Computed values

h-BN, complex formed by antisite N on the B sublattice and interstitial H, at the measured lattice, charge 0, spin 1/2, about Cs symmetry, nucleus: N with 2 N at 1.40 Å, part of the defect and with the most spin
functional: r2SCAN on HSE06 geometries
¹⁴N quadrupole coupling constant e²qQ/h: 4.56 MHz
net spin within the atom's Voronoi cell: 0.649 electrons

AlN, Ir substituting for Al, charge 0, spin 1, about C3v symmetry, nucleus: N with 3 Al at 1.90 Å and 1 Ir at 2.06 Å, 2.06 Å from the atom with the most spin
functional: r2SCAN on HSE06 geometries
¹⁴N quadrupole coupling constant e²qQ/h: 3.20 MHz
net spin within the atom's Voronoi cell: 0.035 electrons

GaN, complex formed by F substituting for N and F substituting for N, charge +1, spin 1/2, about C1 symmetry, nucleus: N with 4 Ga at 1.94 to 1.95 Å, 1.95 Å from the atom with the most spin
functional: DD-PBE0 on HSE06 geometries
remark: this charge is never the stable one; the sign means little, as η is near 1
¹⁴N quadrupole coupling constant e²qQ/h: 0.24 MHz

β-Si$_3$N$_4$, Cd substituting for Si, charge 0, spin 1, about Cs symmetry, nucleus: N with 3 Si at 1.74 to 1.77 Å, 2.86 Å from the atom with the most spin, mean of 2 alike
functional: r2SCAN on HSE06 geometries
¹⁴N quadrupole coupling constant e²qQ/h: -1.61 MHz
net spin within the atom's Voronoi cell: 0.072 electrons